{"compound": "Ba₄SbTe₂I", "space_group": "P2, no. 3", "method": "r2SCAN", "cell volume per atom [Å3/atom]": 45}
{"compound": "Mg₄ZrTaFe₂Rh₈", "space_group": "I4/mmm, no. 139", "method": "PET-OMat-S (machine-learned potential)", "cell volume per atom [Å3/atom]": 15}
{"compound": "Ba₂Cu₂PAs", "space_group": "P6̄m2, no. 187", "system": "+1.5% (101̄0) biaxial strain", "method": "r2SCAN", "cell volume per atom [Å3/atom]": 25}
{"compound": "TaCo2Al5", "space_group": "I4/mmm", "system": "at 3 GPa", "method": "PET-OMat-S (machine-learned potential)", "cell volume per atom [Å3/atom]": 14}
{"compound": "TiCr₂NbO₈", "space_group": "C222, no. 21", "method": "PBEsol", "cell volume per atom [Å3/atom]": 11}
{"compound": "Fe3Pt2PdNi6", "space_group": "Pmm2", "system": "at 10 GPa", "method": "SevenNet-0 (machine-learned potential)", "cell volume per atom [Å3/atom]": 12}
{"compound": "In₄BN₄As", "space_group": "R3m, no. 160", "method": "r2SCAN+rVV10", "cell volume per atom [Å3/atom]": 16}
{"compound": "PbIn2Se2Te2", "space_group": "I-4m2", "method": "MACE-MPA-0 (machine-learned potential)", "cell volume per atom [Å3/atom]": 32}
{"compound": "ScMnFe₂C", "space_group": "P4/mmm, no. 123", "method": "LDA", "remark": "doubtful", "cell volume per atom [Å3/atom]": 11}
{"compound": "Nb₃V₃RhGa", "space_group": "R3, no. 146", "method": "PET-OMat-S (machine-learned potential)", "cell volume per atom [Å3/atom]": 16}
{"compound": "SrLa₂SnO₆", "space_group": "R3, no. 146", "system": "R3 ordering, 67% unlike pairs", "method": "PBEsol", "remark": "doubtful: a label or description may not fit the structure that was computed", "cell volume per atom [Å3/atom]": 15}
{"compound": "BaBi2Ga2O7", "space_group": "R32", "method": "HSE06", "cell volume per atom [Å3/atom]": 19}
{"compound": "NbNiGe", "space_group": "Pnma, no. 62", "system": "+2% (001) biaxial strain", "method": "r2SCAN", "cell volume per atom [Å3/atom]": 14}
{"compound": "LiAgCrO4", "space_group": "I-4", "system": "+3.6% uniaxial strain along [001]", "method": "PET-OMAD-S (machine-learned potential)", "cell volume per atom [Å3/atom]": 14}
{"compound": "SiTe2", "space_group": "Pa-3", "system": "-0.8% uniaxial strain along [111]", "method": "PET-OMAD-S (machine-learned potential)", "cell volume per atom [Å3/atom]": 26}
{"compound": "Rb2PbTe2", "space_group": "Ibam", "system": "-0.75% biaxial strain in the (001) plane", "method": "r2SCAN", "cell volume per atom [Å3/atom]": 47}